Crystal & Case & Method & Shortest bond from adsorbate H to surface Co [Å] \\
\hline
BH3 on an initially clean (111) surface of CoSi2, topmost layers Si-Co-Si & undissociated, 0.91 molecules/nm² & RPBE & 1.62 \\